Crystal & System & Theory & Remark & Thermodynamic transition level ε(+2/+1) relative to the β-Ga$_{2}$O$_{3}$ VBM [eV] & Thermodynamic transition level ε(+2/-1) relative to the β-Ga$_{2}$O$_{3}$ VBM [eV] & Thermodynamic transition level ε(+1/-1) relative to the β-Ga$_{2}$O$_{3}$ VBM [eV] \\
\hline
Ga vacancy near the interface of amorphous Al2O3 on β-Ga2O3(-201) & 2.3 Å into the β-Ga2O3 from interface 1 & TASK & one site in one model; includes a wider rearrangement of the stack; the same calculation in HSE06 missed its lab check & 0.40 & 0.33 & 0.30 \\